Calculated properties

- pristine (111) facet of Cu, ordered monolayer of C6H6O (R-OH → RO* + ½ H2, R = phenyl), 3.64 × 10¹⁴ molecules/cm², 1 per cell: rev-vdW-DF2 (remark: not checked against measurements) reaction energy per molecule relative to the uncoated surface and gas-phase molecules (negative = favorable) -0.47 eV, energy change per unit area on reaction of the gas with the uncoated surface (negative if energy is released) -1.7 eV/nm², WF of the uncoated surface 5.07 eV
- unfunctionalized TiN(100), ordered monolayer of the phosphonic acid C12H27O3P (R-PO(OH)2 → RPO3H* + ½ H2, R = dodecyl), 3.2 × 10¹⁴ molecules/cm², 2 per cell: optB88-vdW on rev-vdW-DF2 geometries (remark: not checked against measurements) reaction energy per molecule relative to the uncoated surface and gas-phase molecules (negative = favorable) -4.50 eV
- unmodified HfO2(001) in the monoclinic phase, ordered monolayer of the thiol C4H10S (R-SH → RS* + H*, R = butyl, H* on a surface anion), 2.53 × 10¹⁴ molecules/cm², 2 per cell: optB88-vdW on rev-vdW-DF2 geometries (remark: not checked against measurements) reaction energy per molecule relative to the uncoated surface and gas-phase molecules (negative = favorable) -1.95 eV
- bare (0001)-oriented α-Al2O3 substrate, ordered monolayer of the sulfonic acid C12H26O3S (R-SO3H → RSO3* + H*, R = dodecyl, H* on a surface anion), 5.11 × 10¹⁴ molecules/cm², 1 per cell: BEEF-vdW on rev-vdW-DF2 geometries (remark: not checked against measurements) reaction energy per molecule relative to the uncoated surface and gas-phase molecules (negative = favorable) -2.49 eV
- pristine (110) facet of W, ordered monolayer of the thiol C4H10S (R-SH → RS* + ½ H2, R = butyl), 4.04 × 10¹⁴ molecules/cm², 2 per cell: rev-vdW-DF2 (remark: not checked against measurements) reaction energy per molecule relative to the uncoated surface and gas-phase molecules (negative = favorable) -2.67 eV, energy change per unit area on reaction of the gas with the uncoated surface (negative if energy is released) -10.8 eV/nm², WF of the uncoated surface 5.10 eV
- pristine (0001) facet of Ru, ordered monolayer of the carboxylic acid C7H6O2 (R-COOH → RCOO* + ½ H2, R = phenyl), 3.97 × 10¹⁴ molecules/cm², 2 per cell: r²SCAN+rVV10 on rev-vdW-DF2 geometries (remark: not checked against measurements) reaction energy per molecule relative to the uncoated surface and gas-phase molecules (negative = favorable) -1.94 eV, WF of the uncoated surface 5.17 eV